DFT results

- Zr2MoGe2 in P4/mbm, tetragonal, (100) facet, 13.6 Å slab: SevenNet-0 (machine-learned potential) surface energy per unit area 1.97 J m⁻²